SrPdTe (P63/mmc) by r2SCAN+rVV10 => first-order pressure coefficient of the electronic gap 38.4 meV/GPa, computed band-gap deformation potential dE_g/d ln V -2.19 eV, computed logarithmic volume derivative of the minimum direct bandgap -2.19 eV, incompressibility K 57.0 GPa